First-principles data

We ran DFT-r2SCAN on orthorhombic Li<sub>9</sub>Bi<sub>2</sub>Sb(001) surface (Immm) (21.0 Å thick film) and found that its mean distance to the nearest neighbour is 2.799 Å, its distance between the film's outermost nuclei is 18.90 Å and its shortest distance between two atoms is 2.671 Å.

We ran DFT-PBEsol on tetragonal Ni<sub>2</sub>MnGa(100) surface (I4/mmm) (7.5 Å thick film) and found that its mean distance to the nearest neighbour is 2.443 Å, its distance between the film's outermost nuclei is 5.791 Å and its shortest distance between two atoms is 2.367 Å.